Simulation summary

* amorphous InGaZnO4 with a low mass density of 4.75 g cm⁻³, Zn atom (bonded to 4 O; 2.48 Å from the defect) at interstitial H (charge -1; as a hydroxyl; nearest metals Zn at 2.5 Å, In at 2.9 Å, Ga at 3.3 Å, Ga at 3.4 Å and Zn at 3.6 Å): r2SCAN (remark: not checked against measurements; a learned potential made the glass; it may ionize in a larger cell; metals trap two of the electrons, and in HSE06 such forms are almost never as stable as charge +1; without the cell's charged background, about 0.2 eV higher per unit of positive charge; with the core hole its sign may differ) initial-state ΔBE(Zn 1s) vs. the Zn mean in the defect-free film -0.47 eV, initial-state ΔBE(Zn 1s) vs. the same atom without the defect -0.34 eV